First-principles data

| crystal | functional | result |
|---|---|---|
| SiF adsorbed on Si-terminated IrSi(011) (axes b < a < c) | rev-vdW-DF2 | minimum bond length from adsorbed-species silicon to surface iridium 2.39 Å; shortest bond from adsorbate Si to surface Si 2.58 Å; F–Si bond length in the adsorbate 1.61 Å |
| Ir(111)-adsorbed Si(CH3)(OC(CH3)(CHC(CH3)(O))) | rev-vdW-DF2 | minimum bond length from adsorbed-species silicon to surface iridium 2.35 Å; minimum bond length from adsorbed-species carbon to surface iridium 2.12 Å; minimum bond length from adsorbed-species oxygen to surface iridium 2.11 Å; C–Si bond length in the adsorbate 1.87 Å; Si–O bond length in the adsorbate 1.69 Å; length of the longest O-C bond within the adsorbed species 1.43 Å |